First-principles data

When InAl4P3Bi2 (space group #160) (constrained to the InAl4P3Sb2 lattice) is calculated with DFT-r2SCAN, the mean distance to the nearest neighbour is 2.431 Å and the mean distance from the Bi site to its 4 nearest neighbours is 2.655 Å.
We ran rev-vdW-DF2 on ordered Y2P0.5As0.5Bi (space group #10) and found that its theoretical band gap is 0.00 eV.